First-principles data

Calculations on C5H10N2S2 (space group C2/c) with SevenNet-0+D3(BJ) (machine-learned potential) (remark: doubtful: it relaxed to a cell whose proportions differ from the given one's by over 8%) yield an energy of formation of -0.15 eV per atom.
With DFT-r2SCAN, we obtain for TaRuAl (space group Amm2) an energy of formation of -0.39 eV per atom.
Calculations on Cd3Hg2S4Te (space group Imm2) with DFT-HSE06 yield an energy of formation of -0.50 eV per atom.
With DFT-r2SCAN, we obtain for VMoCl6 (space group R-3) an energy of formation of -1.33 eV per atom.